[r2SCAN with HSE06's shift] amorphous Hf0.66Ta0.21Si0.13O2.1 (remark: a learned potential made the glass): theoretical Tauc gap = 5.113 eV, refractive index at 633 nm = 2.007